DFT results

Calculations on the V_Ga–Be_Ga complex in beta-gallium(III) oxide with HSE06 hybrid DFT (remark: Be_Ga–v_Ga(0) can rearrange into a lower defect; Be_Ga–v_Ga can rearrange into a lower defect) yield a metastable acceptor level (-1/0) above E_v of 1.72 eV and a metastable acceptor level (-1/0) below E_c of 2.46 eV. With r2SCAN meta-GGA, we obtain for Si on Hf's site next to interstitial O in monoclinic HfO2 (space group P21/c) (remark: some electrons of Si_Hf–O_i(-4) may be the host's own; Si_Hf–O_i(-4) may not be converged) a metastable transition level (-4/-3) above E_v of 4.57 eV.